{"compound": "LiAsO3", "space_group": "R3m, no. 160", "method": "PBE+D3(BJ)", "remark": "doubtful: the cell is unstable against strain in DFT", "single-crystal elastic constant C11 [GPa]": 62.36, "single-crystal elastic constant C12 [GPa]": 27.21, "single-crystal elastic constant C13 [GPa]": -14.59, "single-crystal elastic constant C33 [GPa]": 25.98, "single-crystal elastic constant C44 [GPa]": -8.90}
{"compound": "RuNiPtAl2", "space_group": "I4mm, no. 107", "method": "MACE-MPA-0 (machine-learned potential)", "single-crystal elastic constant C11 [GPa]": 128.7, "single-crystal elastic constant C12 [GPa]": 187.3, "single-crystal elastic constant C13 [GPa]": 161.4, "single-crystal elastic constant C33 [GPa]": 294.7, "single-crystal elastic constant C44 [GPa]": 109.9}
{"compound": "Co2OS", "space_group": "P-6m2", "method": "GGA-PBEsol", "remark": "doubtful: the cell is unstable against strain in DFT", "single-crystal elastic constant C11 [GPa]": 310.1, "single-crystal elastic constant C12 [GPa]": 169.4, "single-crystal elastic constant C13 [GPa]": 157.5, "single-crystal elastic constant C33 [GPa]": 407.0, "single-crystal elastic constant C44 [GPa]": -17.82}
{"compound": "ScHgGe", "space_group": "F-43m, no. 216", "method": "PET-MAD-S 1.6 (machine-learned potential)", "remark": "doubtful: the cell is unstable against strain in DFT", "single-crystal elastic constant C11 [GPa]": 66.69, "single-crystal elastic constant C12 [GPa]": 91.96, "single-crystal elastic constant C44 [GPa]": 16.27}
{"compound": "B2 TaRu", "space_group": "Pm-3m, no. 221", "method": "GGA-PBE", "remark": "doubtful: the cell is unstable against strain in DFT", "single-crystal elastic constant C11 [GPa]": 124.0, "single-crystal elastic constant C12 [GPa]": 319.6, "single-crystal elastic constant C44 [GPa]": 82.39}
{"compound": "PbZnSeTe", "space_group": "R3m, no. 160", "method": "DFT-LDA", "remark": "doubtful: the cell is unstable against strain in DFT", "single-crystal elastic constant C11 [GPa]": 51.40, "single-crystal elastic constant C12 [GPa]": 34.67, "single-crystal elastic constant C13 [GPa]": 30.68, "single-crystal elastic constant C33 [GPa]": 59.08, "single-crystal elastic constant C44 [GPa]": -19.85}
{"compound": "AgHgN", "space_group": "P-6m2, no. 187", "method": "GGA-PBEsol", "remark": "doubtful: the cell is unstable against strain in DFT", "single-crystal elastic constant C11 [GPa]": 84.81, "single-crystal elastic constant C12 [GPa]": 101.4, "single-crystal elastic constant C13 [GPa]": 51.51, "single-crystal elastic constant C33 [GPa]": 240.9, "single-crystal elastic constant C44 [GPa]": 10.48}
{"compound": "Ag5FBr4", "space_group": "I4/mmm, no. 139", "method": "GFN1-xTB (tight binding)", "single-crystal elastic constant C11 [GPa]": 66.79, "single-crystal elastic constant C12 [GPa]": 46.03, "single-crystal elastic constant C13 [GPa]": 38.09, "single-crystal elastic constant C33 [GPa]": 74.56, "single-crystal elastic constant C44 [GPa]": -8.88}
{"compound": "PdIn2", "space_group": "R3m", "method": "SevenNet-0 (machine-learned potential)", "single-crystal elastic constant C11 [GPa]": 72.67, "single-crystal elastic constant C12 [GPa]": 77.26, "single-crystal elastic constant C13 [GPa]": 78.39, "single-crystal elastic constant C33 [GPa]": 123.8, "single-crystal elastic constant C44 [GPa]": 5.17}
{"compound": "NbAg7", "space_group": "Im-3m, no. 229", "method": "PET-MAD-S 1.6 (machine-learned potential)", "remark": "doubtful: the cell is unstable against strain in DFT", "single-crystal elastic constant C11 [GPa]": 85.62, "single-crystal elastic constant C12 [GPa]": 107.9, "single-crystal elastic constant C44 [GPa]": 59.69}
{"compound": "Au5Al", "space_group": "R32, no. 155", "method": "PET-OMat-S (machine-learned potential)", "single-crystal elastic constant C11 [GPa]": 128.2, "single-crystal elastic constant C12 [GPa]": 139.7, "single-crystal elastic constant C13 [GPa]": 117.6, "single-crystal elastic constant C33 [GPa]": 166.5, "single-crystal elastic constant C44 [GPa]": -15.99}
{"compound": "ordered Al0.5In0.5N", "space_group": "R-3m, no. 166", "system": "lattice fixed to that of ScInN2", "method": "PET-MAD-S 1.6 (machine-learned potential)", "single-crystal elastic constant C11 [GPa]": 174.8, "single-crystal elastic constant C12 [GPa]": 154.9, "single-crystal elastic constant C13 [GPa]": 15.32, "single-crystal elastic constant C33 [GPa]": 341.9, "single-crystal elastic constant C44 [GPa]": 74.09}
{"compound": "Na2TiF6", "space_group": "P-3m1, no. 164", "method": "GGA-PBE", "remark": "doubtful: the cell is unstable against strain in DFT", "single-crystal elastic constant C11 [GPa]": 57.14, "single-crystal elastic constant C12 [GPa]": 18.57, "single-crystal elastic constant C13 [GPa]": 11.91, "single-crystal elastic constant C33 [GPa]": 51.64, "single-crystal elastic constant C44 [GPa]": -8.22}
{"compound": "NaNbO3", "space_group": "R3m, no. 160", "method": "r²SCAN", "remark": "doubtful: the cell is unstable against strain in DFT", "single-crystal elastic constant C11 [GPa]": 248.8, "single-crystal elastic constant C12 [GPa]": 117.5, "single-crystal elastic constant C13 [GPa]": 96.75, "single-crystal elastic constant C33 [GPa]": 222.3, "single-crystal elastic constant C44 [GPa]": -5.29}
{"compound": "Pb2Bi", "space_group": "P6/mmm", "method": "PET-OMAD-S (machine-learned potential)", "single-crystal elastic constant C11 [GPa]": 55.42, "single-crystal elastic constant C12 [GPa]": 59.52, "single-crystal elastic constant C13 [GPa]": 32.64, "single-crystal elastic constant C33 [GPa]": 75.35, "single-crystal elastic constant C44 [GPa]": -4.79}
{"compound": "SiO2", "space_group": "P4_2/mnm, no. 136", "system": "lattice fixed to that of GeO2", "method": "GGA-PBE", "single-crystal elastic constant C11 [GPa]": 145.8, "single-crystal elastic constant C12 [GPa]": -50.68, "single-crystal elastic constant C13 [GPa]": 95.42, "single-crystal elastic constant C33 [GPa]": 315.9, "single-crystal elastic constant C44 [GPa]": 121.0}
{"compound": "MgAgAuSn", "space_group": "F-43m, no. 216", "method": "PET-OMAD-S (machine-learned potential)", "single-crystal elastic constant C11 [GPa]": 65.55, "single-crystal elastic constant C12 [GPa]": 81.94, "single-crystal elastic constant C44 [GPa]": 15.34}
{"compound": "HfNbO4", "space_group": "P-4m2, no. 115", "method": "MACE-MPA-0 (machine-learned potential)", "single-crystal elastic constant C11 [GPa]": 354.7, "single-crystal elastic constant C12 [GPa]": 249.4, "single-crystal elastic constant C13 [GPa]": 90.14, "single-crystal elastic constant C33 [GPa]": 287.3, "single-crystal elastic constant C44 [GPa]": -53.30}
{"compound": "Nb3Sn", "space_group": "Pm-3m", "method": "GGA-PBE", "remark": "doubtful: the cell is unstable against strain in DFT", "single-crystal elastic constant C11 [GPa]": 121.0, "single-crystal elastic constant C12 [GPa]": 179.0, "single-crystal elastic constant C44 [GPa]": 83.19}
{"compound": "TiBiRu2O6", "space_group": "R3, no. 146", "method": "PET-OMat-S (machine-learned potential)", "single-crystal elastic constant C11 [GPa]": 211.8, "single-crystal elastic constant C12 [GPa]": 173.5, "single-crystal elastic constant C13 [GPa]": 172.7, "single-crystal elastic constant C33 [GPa]": 227.3, "single-crystal elastic constant C44 [GPa]": 49.32}
{"compound": "Na6CS", "space_group": "P-6m2, no. 187", "method": "PET-MAD-S 1.6 (machine-learned potential)", "single-crystal elastic constant C11 [GPa]": 24.88, "single-crystal elastic constant C12 [GPa]": 35.29, "single-crystal elastic constant C13 [GPa]": 9.64, "single-crystal elastic constant C33 [GPa]": 46.44, "single-crystal elastic constant C44 [GPa]": 3.36}
{"compound": "Na5Pb2O6", "space_group": "P-31m, no. 162", "method": "SevenNet-0 (machine-learned potential)", "single-crystal elastic constant C11 [GPa]": 112.2, "single-crystal elastic constant C12 [GPa]": 59.18, "single-crystal elastic constant C13 [GPa]": 29.97, "single-crystal elastic constant C33 [GPa]": 141.5, "single-crystal elastic constant C44 [GPa]": -9.62}
{"compound": "NiCu2Sn", "space_group": "P-6m2, no. 187", "method": "PET-OMat-S (machine-learned potential)", "single-crystal elastic constant C11 [GPa]": 96.72, "single-crystal elastic constant C12 [GPa]": 125.5, "single-crystal elastic constant C13 [GPa]": 87.94, "single-crystal elastic constant C33 [GPa]": 144.8, "single-crystal elastic constant C44 [GPa]": 27.43}
{"compound": "Sc2YLuO6", "space_group": "P3m1, no. 156", "method": "SevenNet-l3i5 (machine-learned potential)", "single-crystal elastic constant C11 [GPa]": 250.2, "single-crystal elastic constant C12 [GPa]": 155.3, "single-crystal elastic constant C13 [GPa]": 101.1, "single-crystal elastic constant C33 [GPa]": 162.8, "single-crystal elastic constant C44 [GPa]": 74.03}
{"compound": "MgCuBiBr", "space_group": "P4/mmm, no. 123", "method": "PET-OMat-S (machine-learned potential)", "single-crystal elastic constant C11 [GPa]": 27.42, "single-crystal elastic constant C12 [GPa]": 44.97, "single-crystal elastic constant C13 [GPa]": 19.42, "single-crystal elastic constant C33 [GPa]": 117.0, "single-crystal elastic constant C44 [GPa]": 10.52}
{"compound": "NaInCl4", "space_group": "P3m1, no. 156", "method": "DFT-LDA", "remark": "doubtful: the cell is unstable against strain in DFT", "single-crystal elastic constant C11 [GPa]": 29.41, "single-crystal elastic constant C12 [GPa]": 52.54, "single-crystal elastic constant C13 [GPa]": 20.86, "single-crystal elastic constant C33 [GPa]": 36.85, "single-crystal elastic constant C44 [GPa]": 13.95}
{"compound": "Cs2SrSiO4", "space_group": "P-3m1, no. 164", "method": "MACE-MPA-0 (machine-learned potential)", "single-crystal elastic constant C11 [GPa]": 64.69, "single-crystal elastic constant C12 [GPa]": 107.3, "single-crystal elastic constant C13 [GPa]": 24.18, "single-crystal elastic constant C33 [GPa]": 13.59, "single-crystal elastic constant C44 [GPa]": 10.81}
{"compound": "PbZrN2", "space_group": "P3m1", "method": "PBE+D3(BJ)", "remark": "doubtful: the cell is unstable against strain in DFT", "single-crystal elastic constant C11 [GPa]": 152.1, "single-crystal elastic constant C12 [GPa]": 74.36, "single-crystal elastic constant C13 [GPa]": 12.45, "single-crystal elastic constant C33 [GPa]": 39.62, "single-crystal elastic constant C44 [GPa]": -12.52}
{"compound": "InBTeF4", "space_group": "F-43m, no. 216", "method": "PET-MAD-S 1.6 (machine-learned potential)", "single-crystal elastic constant C11 [GPa]": 50.05, "single-crystal elastic constant C12 [GPa]": 40.76, "single-crystal elastic constant C44 [GPa]": -10.22}
{"compound": "AgAu2Pt", "space_group": "F-43m, no. 216", "method": "PET-MAD-S 1.6 (machine-learned potential)", "single-crystal elastic constant C11 [GPa]": 109.6, "single-crystal elastic constant C12 [GPa]": 143.2, "single-crystal elastic constant C44 [GPa]": 64.02}
{"compound": "R8 Ge", "space_group": "R-3", "method": "Tersoff (force field)", "single-crystal elastic constant C11 [GPa]": 126.5, "single-crystal elastic constant C12 [GPa]": 47.95, "single-crystal elastic constant C13 [GPa]": 36.87, "single-crystal elastic constant C33 [GPa]": 6.38, "single-crystal elastic constant C44 [GPa]": 26.03}
{"compound": "SnO2", "space_group": "P4_2/nmc, no. 137", "method": "PET-OMat-S (machine-learned potential)", "remark": "doubtful: the cell is unstable against strain in DFT", "single-crystal elastic constant C11 [GPa]": 229.3, "single-crystal elastic constant C12 [GPa]": 237.0, "single-crystal elastic constant C13 [GPa]": 68.49, "single-crystal elastic constant C33 [GPa]": 165.3, "single-crystal elastic constant C44 [GPa]": -23.90}